Calculated properties

Within RPBE, the (0 0 1) face of Hf₂Ta₁₃Hg₃ (Cmm2) is found to have a RPBE adsorption energy of H of 0.03 eV. The (10-10) surface of NiPt3Sn4 (P-3m1) (slab: large) was studied in RPBE, where its RPBE adsorption energy of H equals -0.22 eV, its RPBE adsorption energy of S equals -0.26 eV and its DFT-RPBE ΔΔE_ads(H − S) equals 0.04 eV. The (111) surface of CaLaCoCuGe2N2 (Pmm2) was studied in RPBE, where its RPBE adsorption energy of H equals -0.61 eV. Within RPBE, NiCu₁₁Ge₄ (P2₁/m) is found to have a RPBE adsorption energy of H of -0.18 eV.